Relaxed structures from a DFT study of SiMe3Cl adsorbed on GaN(10-10), with one F on each top Ga and one H on each top N

They can include metastable forms and reference structures, such as a clean host or a free molecule. Learned potentials proposed many of the starting structures, and made any amorphous part.

A slab (C3ClF12Ga48H21N48Si), relaxed in r2SCAN+rVV10 with the first 60 atoms held:
134
Lattice="10.8451 0 0 -4.9375 9.0948 0 0 0 33" pbc="T T F"
F 1.775 0.061 5
F 4.566 1.577 5.001
F 7.358 3.093 5.001
F -0.695 4.609 5
F 2.098 6.124 5
F 4.889 7.641 5
H 8.356 1.256 5.646
H 0.303 2.772 5.646
H 3.095 4.287 5.646
H 5.887 5.803 5.646
H -2.166 7.319 5.646
H 0.626 8.835 5.646
Ga 1.409 0.735 6.594
N 8.537 0.923 6.599
Ga 4.201 2.25 6.594
N 0.484 2.439 6.599
Ga 6.993 3.766 6.594
N 3.276 3.954 6.599
Ga -1.06 5.282 6.594
N 6.068 5.47 6.599
Ga 1.732 6.798 6.594
N -1.985 6.986 6.599
Ga 4.524 8.314 6.594
N 0.807 8.502 6.599
Ga 6.811 0.772 7.478
N 3.098 0.953 7.52
Ga -1.242 2.288 7.478
N 5.89 2.469 7.52
Ga 1.55 3.803 7.478
N -2.163 3.984 7.52
Ga 4.343 5.319 7.478
N 0.629 5.5 7.52
Ga -3.711 6.835 7.478
N 3.421 7.016 7.52
Ga -0.918 8.351 7.478
N -4.632 8.532 7.52
Ga 0 0 9.345
N 7.122 0.199 9.311
Ga 2.792 1.516 9.345
N -0.931 1.714 9.311
Ga 5.585 3.031 9.345
N 1.862 3.23 9.311
Ga -2.469 4.547 9.345
N 4.654 4.746 9.312
Ga 0.324 6.063 9.345
N -3.399 6.262 9.311
Ga 3.116 7.579 9.345
N -0.607 7.777 9.311
Ga 5.423 0 10.237
Ga 8.214 1.516 10.238
Ga 0.162 3.032 10.237
Ga 2.954 4.548 10.237
Ga 5.746 6.063 10.238
Ga -2.307 7.579 10.237
N 1.7 0.198 10.264
N 4.492 1.714 10.264
N 7.284 3.23 10.265
N -0.769 4.745 10.264
N 2.023 6.261 10.264
N 4.816 7.777 10.264
Ga 1.396 0.758 12.097
N 8.518 0.956 12.069
Ga 4.188 2.274 12.095
N 0.466 2.471 12.07
Ga 6.98 3.791 12.095
N 3.257 3.986 12.069
Ga -1.073 5.306 12.095
N 6.05 5.503 12.068
Ga 1.719 6.821 12.095
N -2.002 7.019 12.07
Ga 4.511 8.338 12.095
N 0.788 8.534 12.07
Ga 6.817 0.759 12.986
N 3.097 0.957 13.02
Ga -1.235 2.273 12.987
N 5.888 2.472 13.018
Ga 1.558 3.788 12.991
N -2.165 3.987 13.019
Ga 4.349 5.307 12.984
N 0.628 5.502 13.019
Ga -3.704 6.824 12.985
N 3.419 7.02 13.018
Ga -0.912 8.338 12.991
N 6.21 8.536 13.02
N 7.123 0.198 14.81
N -0.929 1.709 14.812
Ga 5.577 3.047 14.849
N 1.864 3.221 14.819
Ga -2.478 4.567 14.848
N 4.655 4.741 14.807
Ga 0.315 6.08 14.849
N -3.399 6.261 14.808
Ga 3.103 7.596 14.849
N -0.606 7.776 14.819
Ga 10.836 0.012 14.855
Ga 2.789 1.525 14.856
N 1.715 0.162 15.72
Ga 8.224 1.498 15.73
N 4.517 1.684 15.728
Ga 0.17 3.012 15.734
N 7.302 3.202 15.725
Ga 2.966 4.528 15.733
N -0.752 4.715 15.719
Ga 5.755 6.04 15.726
N 2.04 6.228 15.72
Ga -2.295 7.558 15.74
N 4.827 7.741 15.725
Ga 0.498 9.073 15.748
H 1.583 0.481 16.686
H 4.323 2.005 16.683
H 7.121 3.531 16.679
H -0.934 5.044 16.672
H 1.859 6.566 16.672
H 4.664 8.061 16.685
F 8.571 0.865 17.347
F 3.333 3.911 17.347
F 6.123 5.374 17.328
F -1.962 6.816 17.321
F 0.924 8.359 17.312
F 0.464 2.4 17.368
H 6.604 7.64 18.202
H 10.742 0.167 18.305
Cl 3.199 0.777 18.672
C 6.25 8.435 18.864
H 5.463 8.003 19.49
Si -3.196 9.027 19.935
H -2.006 6.894 20.061
H 0.777 2.12 20.484
C -2.362 7.615 20.798
C 1.203 1.3 21.065
H -1.509 7.955 21.387
H -3.061 7.107 21.467
H 2.042 1.689 21.643
H 0.442 0.944 21.764

A slab (C3ClF12Ga48H21N48Si), relaxed in r2SCAN+rVV10 with the first 60 atoms held:
134
Lattice="10.8451 0 0 -4.9375 9.0948 0 0 0 33" pbc="T T F"
F 1.775 0.061 5
F 4.566 1.577 5.001
F 7.358 3.093 5.001
F -0.695 4.609 5
F 2.098 6.124 5
F 4.889 7.641 5
H 8.356 1.256 5.646
H 0.303 2.772 5.646
H 3.095 4.287 5.646
H 5.887 5.803 5.646
H -2.166 7.319 5.646
H 0.626 8.835 5.646
Ga 1.409 0.735 6.594
N 8.537 0.923 6.599
Ga 4.201 2.25 6.594
N 0.484 2.439 6.599
Ga 6.993 3.766 6.594
N 3.276 3.954 6.599
Ga -1.06 5.282 6.594
N 6.068 5.47 6.599
Ga 1.732 6.798 6.594
N -1.985 6.986 6.599
Ga 4.524 8.314 6.594
N 0.807 8.502 6.599
Ga 6.811 0.772 7.478
N 3.098 0.953 7.52
Ga -1.242 2.288 7.478
N 5.89 2.469 7.52
Ga 1.55 3.803 7.478
N -2.163 3.984 7.52
Ga 4.343 5.319 7.478
N 0.629 5.5 7.52
Ga -3.711 6.835 7.478
N 3.421 7.016 7.52
Ga -0.918 8.351 7.478
N -4.632 8.532 7.52
Ga 0 0 9.345
N 7.122 0.199 9.311
Ga 2.792 1.516 9.345
N -0.931 1.714 9.311
Ga 5.585 3.031 9.345
N 1.862 3.23 9.311
Ga -2.469 4.547 9.345
N 4.654 4.746 9.312
Ga 0.324 6.063 9.345
N -3.399 6.262 9.311
Ga 3.116 7.579 9.345
N -0.607 7.777 9.311
Ga 5.423 0 10.237
Ga 8.214 1.516 10.238
Ga 0.162 3.032 10.237
Ga 2.954 4.548 10.237
Ga 5.746 6.063 10.238
Ga -2.307 7.579 10.237
N 1.7 0.198 10.264
N 4.492 1.714 10.264
N 7.284 3.23 10.265
N -0.769 4.745 10.264
N 2.023 6.261 10.264
N 4.816 7.777 10.264
Ga 1.396 0.758 12.097
N 8.519 0.956 12.069
Ga 4.188 2.274 12.096
N 0.466 2.471 12.07
Ga 6.98 3.791 12.095
N 3.257 3.987 12.069
Ga -1.073 5.306 12.095
N 6.05 5.503 12.068
Ga 1.719 6.821 12.095
N -2.002 7.019 12.07
Ga 4.511 8.338 12.095
N 0.788 8.534 12.07
Ga 6.817 0.759 12.986
N 3.097 0.957 13.021
Ga -1.234 2.273 12.987
N 5.888 2.473 13.019
Ga 1.558 3.788 12.99
N -2.165 3.987 13.019
Ga 4.349 5.306 12.985
N 0.628 5.502 13.019
Ga -3.704 6.824 12.985
N 3.419 7.02 13.019
Ga -0.912 8.338 12.991
N -4.635 8.536 13.021
N 7.123 0.198 14.81
N -0.928 1.709 14.813
N 1.865 3.22 14.818
Ga -2.478 4.567 14.848
N 4.655 4.741 14.808
Ga 0.315 6.08 14.849
N -3.4 6.261 14.807
Ga 3.103 7.596 14.849
N -0.606 7.776 14.819
Ga 10.837 0.011 14.855
Ga 2.79 1.524 14.856
Ga 5.577 3.047 14.851
N 1.716 0.161 15.72
Ga 8.224 1.498 15.73
N 4.517 1.684 15.729
Ga 0.171 3.013 15.732
N 7.302 3.203 15.726
Ga 2.965 4.528 15.734
N -0.751 4.715 15.719
Ga 5.756 6.04 15.728
N 2.04 6.228 15.721
Ga -2.295 7.555 15.742
N 4.827 7.741 15.726
Ga 0.499 9.073 15.746
H 1.586 0.478 16.686
H 4.321 2.002 16.685
H 7.122 3.532 16.68
H -0.935 5.047 16.671
H 1.859 6.566 16.672
H 4.663 8.06 16.686
F 8.573 0.866 17.347
F 3.324 3.909 17.349
F 6.12 5.376 17.331
F -1.964 6.803 17.317
F 0.927 8.363 17.311
F 0.472 2.403 17.368
H 10.741 0.151 18.227
H 6.638 7.642 18.327
Cl 3.236 0.729 18.674
C -4.605 8.493 18.887
H 5.432 8.116 19.522
Si 1.655 0.162 19.945
H 0.73 2.426 20.002
H -2.173 7.157 20.567
C 1.067 1.718 20.761
C -2.554 8.019 21.119
H 1.862 2.188 21.342
H 0.23 1.507 21.431
H -1.731 8.449 21.691
H -3.312 7.666 21.822

A slab (C3ClF12Ga48H21N48Si), relaxed in r2SCAN+rVV10 with the first 60 atoms held:
134
Lattice="10.8451 0 0 -4.9375 9.0948 0 0 0 33" pbc="T T F"
F 1.775 0.061 5
F 4.566 1.577 5.001
F 7.358 3.093 5.001
F -0.695 4.609 5
F 2.098 6.124 5
F 4.889 7.641 5
H 8.356 1.256 5.646
H 0.303 2.772 5.646
H 3.095 4.287 5.646
H 5.887 5.803 5.646
H -2.166 7.319 5.646
H 0.626 8.835 5.646
Ga 1.409 0.735 6.594
N 8.537 0.923 6.599
Ga 4.201 2.25 6.594
N 0.484 2.439 6.599
Ga 6.993 3.766 6.594
N 3.276 3.954 6.599
Ga -1.06 5.282 6.594
N 6.068 5.47 6.599
Ga 1.732 6.798 6.594
N -1.985 6.986 6.599
Ga 4.524 8.314 6.594
N 0.807 8.502 6.599
Ga 6.811 0.772 7.478
N 3.098 0.953 7.52
Ga -1.242 2.288 7.478
N 5.89 2.469 7.52
Ga 1.55 3.803 7.478
N -2.163 3.984 7.52
Ga 4.343 5.319 7.478
N 0.629 5.5 7.52
Ga -3.711 6.835 7.478
N 3.421 7.016 7.52
Ga -0.918 8.351 7.478
N -4.632 8.532 7.52
Ga 0 0 9.345
N 7.122 0.199 9.311
Ga 2.792 1.516 9.345
N -0.931 1.714 9.311
Ga 5.585 3.031 9.345
N 1.862 3.23 9.311
Ga -2.469 4.547 9.345
N 4.654 4.746 9.312
Ga 0.324 6.063 9.345
N -3.399 6.262 9.311
Ga 3.116 7.579 9.345
N -0.607 7.777 9.311
Ga 5.423 0 10.237
Ga 8.214 1.516 10.238
Ga 0.162 3.032 10.237
Ga 2.954 4.548 10.237
Ga 5.746 6.063 10.238
Ga -2.307 7.579 10.237
N 1.7 0.198 10.264
N 4.492 1.714 10.264
N 7.284 3.23 10.265
N -0.769 4.745 10.264
N 2.023 6.261 10.264
N 4.816 7.777 10.264
Ga 1.396 0.757 12.096
N 8.517 0.954 12.067
Ga 4.189 2.274 12.096
N 0.466 2.471 12.069
Ga 6.977 3.791 12.095
N 3.259 3.987 12.067
Ga -1.073 5.306 12.094
N 6.052 5.505 12.071
Ga 1.72 6.823 12.095
N -2.002 7.019 12.072
Ga 4.511 8.337 12.094
N 0.787 8.534 12.072
Ga 6.817 0.76 12.988
N 3.098 0.956 13.016
Ga 9.608 2.274 12.982
N 5.888 2.474 13.023
Ga 1.56 3.79 12.986
N 8.678 3.988 13.017
Ga 4.35 5.307 12.985
N 0.629 5.504 13.016
Ga -3.701 6.823 12.993
N 3.419 7.02 13.02
Ga -0.914 8.337 12.995
N 6.21 8.533 13.018
Ga 10.833 0.011 14.848
N 7.124 0.199 14.812
N 9.913 1.706 14.804
N 1.873 3.222 14.81
Ga 8.367 4.563 14.846
N 4.655 4.744 14.807
Ga 0.315 6.081 14.845
N -3.395 6.263 14.825
N -0.613 7.774 14.828
Ga 2.793 1.524 14.851
Ga 5.575 3.048 14.857
Ga 3.105 7.597 14.851
N 1.707 0.169 15.707
Ga 8.227 1.496 15.735
N 4.515 1.685 15.725
Ga 0.176 3.005 15.707
N 7.304 3.201 15.732
Ga 2.965 4.531 15.731
N -0.745 4.703 15.696
Ga 5.752 6.04 15.738
N 2.037 6.233 15.721
N 4.829 7.744 15.732
Ga 0.496 9.078 15.745
Ga -2.299 7.564 15.773
H 1.587 0.496 16.672
H 4.302 1.97 16.688
H 7.122 3.533 16.684
H -0.908 5.001 16.663
H 1.86 6.562 16.676
H 4.653 8.078 16.686
F 8.616 0.848 17.338
F 6.061 5.351 17.34
F 0.928 8.427 17.335
F 0.462 2.442 17.359
F 3.309 3.936 17.357
Cl -1.947 6.863 17.796
F 2.991 1.071 18.103
H 0.085 0.689 18.987
H -4.006 8.248 19.299
H 1.499 3.362 19.498
C 0.812 0.187 19.629
Si 2.43 1.097 19.646
H 3.181 3.414 20.026
C 2.24 2.872 20.131
H -1.065 8.3 20.311
H 0.388 0.158 20.637
C 3.73 0.233 20.648
H 4.69 0.748 20.566
H 1.914 2.95 21.172
H 3.454 0.209 21.705

A slab (C3ClF12Ga48H21N48Si), relaxed in r2SCAN+rVV10 with the first 60 atoms held:
134
Lattice="10.8451 0 0 -4.9375 9.0948 0 0 0 33" pbc="T T F"
F 1.775 0.061 5
F 4.566 1.577 5.001
F 7.358 3.093 5.001
F -0.695 4.609 5
F 2.098 6.124 5
F 4.889 7.641 5
H 8.356 1.256 5.646
H 0.303 2.772 5.646
H 3.095 4.287 5.646
H 5.887 5.803 5.646
H -2.166 7.319 5.646
H 0.626 8.835 5.646
Ga 1.409 0.735 6.594
N 8.537 0.923 6.599
Ga 4.201 2.25 6.594
N 0.484 2.439 6.599
Ga 6.993 3.766 6.594
N 3.276 3.954 6.599
Ga -1.06 5.282 6.594
N 6.068 5.47 6.599
Ga 1.732 6.798 6.594
N -1.985 6.986 6.599
Ga 4.524 8.314 6.594
N 0.807 8.502 6.599
Ga 6.811 0.772 7.478
N 3.098 0.953 7.52
Ga -1.242 2.288 7.478
N 5.89 2.469 7.52
Ga 1.55 3.803 7.478
N -2.163 3.984 7.52
Ga 4.343 5.319 7.478
N 0.629 5.5 7.52
Ga -3.711 6.835 7.478
N 3.421 7.016 7.52
Ga -0.918 8.351 7.478
N -4.632 8.532 7.52
Ga 0 0 9.345
N 7.122 0.199 9.311
Ga 2.792 1.516 9.345
N -0.931 1.714 9.311
Ga 5.585 3.031 9.345
N 1.862 3.23 9.311
Ga -2.469 4.547 9.345
N 4.654 4.746 9.312
Ga 0.324 6.063 9.345
N -3.399 6.262 9.311
Ga 3.116 7.579 9.345
N -0.607 7.777 9.311
Ga 5.423 0 10.237
Ga 8.214 1.516 10.238
Ga 0.162 3.032 10.237
Ga 2.954 4.548 10.237
Ga 5.746 6.063 10.238
Ga -2.307 7.579 10.237
N 1.7 0.198 10.264
N 4.492 1.714 10.264
N 7.284 3.23 10.265
N -0.769 4.745 10.264
N 2.023 6.261 10.264
N 4.816 7.777 10.264
Ga 1.397 0.76 12.092
N 8.516 0.954 12.073
Ga 4.189 2.273 12.095
N 0.466 2.473 12.068
Ga 6.981 3.79 12.095
N 3.257 3.987 12.069
Ga -1.073 5.307 12.096
N 6.05 5.502 12.068
Ga 1.718 6.822 12.096
N -2 7.021 12.07
Ga 4.511 8.338 12.096
N 0.788 8.535 12.072
Ga 6.817 0.754 12.998
N 3.096 0.955 13.018
Ga -1.235 2.275 12.985
N 5.891 2.47 13.015
Ga 1.556 3.793 12.988
N -2.164 3.988 13.018
Ga 4.347 5.308 12.985
N 0.625 5.506 13.024
Ga -3.704 6.824 12.982
N 3.417 7.021 13.017
Ga -0.909 8.338 12.995
N -4.631 8.538 13.014
Ga -0.002 0.019 14.845
N 7.116 0.185 14.833
Ga 2.781 1.535 14.845
N -0.929 1.712 14.809
Ga 5.579 3.052 14.841
N 1.859 3.229 14.812
Ga -2.478 4.564 14.849
N 4.657 4.744 14.808
N -3.398 6.259 14.803
N -0.6 7.778 14.829
Ga 0.318 6.077 14.859
Ga 3.111 7.584 14.853
N 1.722 0.169 15.729
Ga 8.229 1.493 15.735
N 4.504 1.699 15.703
Ga 0.171 3.011 15.735
N 7.304 3.195 15.72
Ga 2.974 4.521 15.74
N -0.754 4.714 15.732
Ga 5.755 6.044 15.727
N 2.044 6.217 15.723
Ga -2.3 7.556 15.734
N 4.846 7.75 15.698
Ga 0.487 9.086 15.774
H 1.538 0.493 16.684
H 4.323 2.028 16.657
H 7.119 3.531 16.671
H -0.941 5.043 16.685
H 1.926 6.523 16.694
H 4.651 8.036 16.661
F 0.52 2.348 17.34
F 3.329 3.816 17.327
F 6.155 5.329 17.305
F -2.017 6.842 17.333
F 8.616 0.888 17.355
Cl 0.737 8.527 17.843
F 3.666 6.808 18.074
H 6.644 7.519 18.471
H 5.687 9.043 18.514
C 5.94 8.123 19.05
Si 4.409 7.164 19.494
H 5.436 4.949 19.677
H 7.936 0.037 19.9
H -4.382 8.428 19.96
C 4.769 5.541 20.304
C 3.218 8.213 20.448
H 3.85 4.971 20.454
H 2.277 7.691 20.629
H 5.242 5.683 21.278
H 3.641 8.488 21.418

A slab (C3ClF12Ga48H21N48Si), relaxed in r2SCAN+rVV10 with the first 60 atoms held:
134
Lattice="10.8451 0 0 -4.9375 9.0948 0 0 0 33" pbc="T T F"
F 1.775 0.061 5
F 4.566 1.577 5.001
F 7.358 3.093 5.001
F -0.695 4.609 5
F 2.098 6.124 5
F 4.889 7.641 5
H 8.356 1.256 5.646
H 0.303 2.772 5.646
H 3.095 4.287 5.646
H 5.887 5.803 5.646
H -2.166 7.319 5.646
H 0.626 8.835 5.646
Ga 1.409 0.735 6.594
N 8.537 0.923 6.599
Ga 4.201 2.25 6.594
N 0.484 2.439 6.599
Ga 6.993 3.766 6.594
N 3.276 3.954 6.599
Ga -1.06 5.282 6.594
N 6.068 5.47 6.599
Ga 1.732 6.798 6.594
N -1.985 6.986 6.599
Ga 4.524 8.314 6.594
N 0.807 8.502 6.599
Ga 6.811 0.772 7.478
N 3.098 0.953 7.52
Ga -1.242 2.288 7.478
N 5.89 2.469 7.52
Ga 1.55 3.803 7.478
N -2.163 3.984 7.52
Ga 4.343 5.319 7.478
N 0.629 5.5 7.52
Ga -3.711 6.835 7.478
N 3.421 7.016 7.52
Ga -0.918 8.351 7.478
N -4.632 8.532 7.52
Ga 0 0 9.345
N 7.122 0.199 9.311
Ga 2.792 1.516 9.345
N -0.931 1.714 9.311
Ga 5.585 3.031 9.345
N 1.862 3.23 9.311
Ga -2.469 4.547 9.345
N 4.654 4.746 9.312
Ga 0.324 6.063 9.345
N -3.399 6.262 9.311
Ga 3.116 7.579 9.345
N -0.607 7.777 9.311
Ga 5.423 0 10.237
Ga 8.214 1.516 10.238
Ga 0.162 3.032 10.237
Ga 2.954 4.548 10.237
Ga 5.746 6.063 10.238
Ga -2.307 7.579 10.237
N 1.7 0.198 10.264
N 4.492 1.714 10.264
N 7.284 3.23 10.265
N -0.769 4.745 10.264
N 2.023 6.261 10.264
N 4.816 7.777 10.264
Ga 1.395 0.76 12.095
N 8.519 0.955 12.068
Ga 4.188 2.275 12.095
N 0.469 2.474 12.073
Ga 6.978 3.791 12.094
N 3.26 3.987 12.072
Ga -1.073 5.304 12.095
N 6.047 5.502 12.072
Ga 1.721 6.821 12.096
N -2.002 7.018 12.067
Ga 4.511 8.337 12.095
N 0.791 8.535 12.069
Ga 6.819 0.76 12.987
N 3.096 0.956 13.018
Ga -1.235 2.276 12.984
N 5.888 2.473 13.021
Ga 1.563 3.792 12.996
N 8.676 3.986 13.015
Ga 4.348 5.304 12.997
N 0.629 5.502 13.013
Ga -3.704 6.823 12.982
N 3.421 7.019 13.021
Ga -0.91 8.337 12.986
N -4.634 8.535 13.018
Ga 10.835 0.017 14.848
N 7.13 0.195 14.811
Ga 2.786 1.531 14.848
N -0.929 1.712 14.808
N 1.875 3.234 14.832
Ga 8.361 4.561 14.845
N 4.649 4.742 14.83
Ga 0.317 6.069 14.846
N -3.398 6.26 14.804
N -0.604 7.766 14.809
Ga 5.573 3.045 14.854
Ga 3.109 7.593 14.854
N 1.715 0.169 15.719
Ga 8.227 1.497 15.733
N 4.516 1.665 15.711
Ga 0.171 3.014 15.734
N 7.297 3.197 15.73
N -0.762 4.706 15.695
Ga 5.762 6.046 15.736
N 2.037 6.239 15.718
Ga -2.297 7.561 15.723
N 4.835 7.748 15.731
Ga 0.503 9.06 15.727
Ga 2.962 4.536 15.787
H 1.537 0.492 16.675
H 4.351 1.973 16.675
H 7.133 3.527 16.687
H -0.882 5.027 16.66
H 1.828 6.533 16.679
H 4.655 8.079 16.684
F 8.594 0.846 17.34
F 0.497 2.308 17.331
F 6.206 5.44 17.341
F -1.97 6.976 17.36
F 0.843 8.46 17.354
Cl 3.397 3.901 17.811
F 0.524 5.373 18.093
H -1.604 3.239 18.513
H -2.468 4.818 18.457
C -1.812 4.172 19.047
Si -0.234 5.041 19.509
H -1.13 7.311 19.684
H 1.096 3.016 19.894
H 8.478 3.898 19.949
C -0.516 6.677 20.325
C 0.9 3.929 20.46
H 0.431 7.191 20.503
H 1.856 4.413 20.667
H -1.022 6.559 21.285
H 0.451 3.648 21.416
